{"formula": "Σ5 [001] symmetric tilt GB with (310) boundary plane in fcc Ir", "xc": "DFT (r2SCAN)", "radius of the largest interstitial hole, to the nearest nucleus [Å]": 2.13}
{"formula": "OH-terminated amorphous SiO₂ (4.1 OH nm⁻²)", "case": "reaction O-H* + MoO2Cl2 → O-MoO2Cl* + HCl at a full inhibitor layer of butanoic acid (bound by nPrCOOH + OH* → C4H7O2* + H2O; 3.4 per nm²), 1.45 nm² supercell, gas pressure 10 Pa", "xc": "transition-state theory on rev-vdW-DF2//r²SCAN+rVV10", "remark": "not checked against measurements; an unconfirmed saddle; one patch of a glass that a learned potential made; the slab has a lower form; with estimated vibrations", "Arrhenius activation energy of the reaction from the adsorbed state (400 °C) [eV]": 1.64, "log10 of the rate constant of the reaction from the adsorbed state in s⁻¹ (400 °C)": 0.9, "log10 of the reverse rate constant in s⁻¹ (400 °C)": 12.2, "log10 of the reaction probability per collision (400 °C)": -12.4}
{"formula": "the gas-phase ion-pair formation e⁻ + PMe2(iPr) → PMe2⁻ + iPr⁺ + e⁻", "xc": "PBE0-D3(BJ)//ωB97X-D3(BJ)", "remark": "not checked against measurements", "thermochemical threshold energy at 0 K [eV]": 9.64}
{"formula": "wurtzite AlN with Hf on 4.17% of the cation sites and C on 4.17% of the anion sites", "case": "stress-free, one quasi-random Al46Hf2C2N46 cell", "xc": "hybrid DFT (HSE06)", "remark": "the same calculation in r2SCAN+rVV10 missed its lab check", "electromechanical coupling kt² [%]": 9.9}
{"formula": "GaP", "case": "interstitial C atom", "xc": "hybrid DFT (HSE06)", "remark": "a lower state may be missing; this method missed its lab check", "highest stable charge [e]": 1}
{"formula": "InAs", "sg": "F-43m, No. 216", "case": "interstitial H atom at an intrinsic stacking fault (ISF) on (111), q = +1", "xc": "HSE06 on r²SCAN geometries (VASP)", "remark": "not checked against measurements; uncertain by about 0.005 eV from the potential step across the fault", "segregation energy (on the lowest site in the fault, negative if bound, from the side of the polar fault on which the guest's energy is lower) [eV]": -0.040}
{"formula": "Si", "case": "interstitial vanadium atom, ground-state configuration in each charge state", "xc": "hybrid DFT (HSE06)", "remark": "the spin is unsure", "transition level above valence band (+2/+1) [eV]": 0.43, "pressure coefficient of the transition level's height above the valence band (+2/+1) [meV/GPa]": -8, "pressure coefficient of the transition level's depth below the conduction band (+2/+1) [meV/GPa]": -10}
{"formula": "surface-bound C2 on aluminum-terminated θ-CuAl₂(001)", "xc": "r²SCAN+rVV10//rev-vdW-DF2", "remark": "the same calculation in rev-vdW-DF2 missed its lab check", "formation energy (against CH4(g) and H2(g)) [eV]": 4.06}
{"formula": "gaseous GeCl2(NMe3)", "xc": "PBE0-D3(BJ)", "Ge-Cl distance (centre to ligand) [Å]": 2.245, "Ge-N distance (centre to ligand) [Å]": 2.204, "intrinsic atomic orbital charge on the central Ge [e]": 0.50, "Bader charge on the central Ge [e]": 1.11}
{"formula": "the reaction Al(CH3CH(CH2)CH3)2* → Al(CH3CH(CH2)CH3)* + CH3CH(CH2)CH3* on Al-terminated Al3Ta(110)", "xc": "rev-vdW-DF2", "remark": "this method puts whole depositions too far uphill", "reaction energy (each species adsorbed separately) [eV]": 0.21}
{"formula": "MoOBr* → MoBr* + O* on the Si-terminated tetragonal MoSi₂(112) surface", "xc": "harmonic transition-state theory on optB88-vdW//rev-vdW-DF2", "remark": "the same calculation in rev-vdW-DF2 missed its lab check on barriers", "log10 of the forward rate constant in s⁻¹ (200 °C)": 2.4, "log10 of the forward rate constant in s⁻¹ (300 °C)": 4.2, "log10 of the forward rate constant in s⁻¹ (400 °C)": 5.5, "log10 of the backward rate constant in s⁻¹ (300 °C, per site at unit coverages)": 3.8}
{"formula": "one excess Tl atom in hydrogenated a-SiN at 20 at.% H", "case": "q = +1, midgap Fermi level, mean over the most stable site in each supercell", "xc": "PBEsol on r²SCAN geometries", "remark": "not checked against measurements; the glass is a bond-switching model; the guest binds to a flaw of the glass in some cells", "solution energy (against bulk Tl) [eV]": 0.94, "solution energy (against a free Tl atom) [eV]": -1.45}
{"formula": "SiO₂ on (11-20)-oriented SiC (4H polytype)", "case": "model's 52 O atoms bonded to two Si in the amorphous SiO2 in a stack", "xc": "PBEsol on HSE06 geometries", "remark": "atoms' shifts narrowly missed their lab check; one small model of the interface", "mean initial-state O 1s binding-energy shift (relative to the mean line inside the amorphous SiO2) [eV]": 0.06, "lowest initial-state O 1s binding-energy shift (relative to the mean line inside the amorphous SiO2) [eV]": -0.25, "highest initial-state O 1s binding-energy shift (relative to the mean line inside the amorphous SiO2) [eV]": 0.47}
{"formula": "MnP-type MoAs", "case": "structure optimized with r2SCAN, axes chosen so that c > a > b", "xc": "r²SCAN+SOC + Boltzmann transport with a constant mean free path", "remark": "the same calculation in r2SCAN missed its lab check", "ordinary weak-field Hall coefficient at 295 K (negative if electron-like) (field along a) [×10⁻¹⁰ m³/C]": -4.35, "ordinary weak-field Hall coefficient at 295 K (negative if electron-like) (field along b) [×10⁻¹⁰ m³/C]": -6.89, "ordinary weak-field Hall coefficient at 295 K (negative if electron-like) (field along c) [×10⁻¹⁰ m³/C]": 2.61, "ordinary weak-field Hall coefficient at 295 K (negative if electron-like) (averaged over directions) [×10⁻¹⁰ m³/C]": -2.88}
{"formula": "GaAs", "case": "Ge at the As position, charge -1, atom: Ga with 1 Ge at 2.40 Å and 3 As at 2.47 Å, 2.4 Å from the defect", "xc": "PBEsol ΔSCF on r²SCAN geometries", "remark": "such values missed their lab check, which had only other elements; one k-point can split like atoms by about 0.3 eV", "core-level Ga 2p binding-energy shift (relative to the perfect crystal) [eV]": -0.55}
{"formula": "gaseous Ru(CO)4(OH2)", "case": "name: aquatetracarbonylruthenium", "xc": "binary-encounter-Bethe (BEB) theory on Hartree-Fock orbitals with an ωB97M-V threshold", "remark": "not checked against measurements; Hartree-Fock's electronic state may differ from DFT's", "peak total electron-impact ionization cross section [Å²]": 17.6, "electron energy at the peak of the ionization cross section [eV]": 92}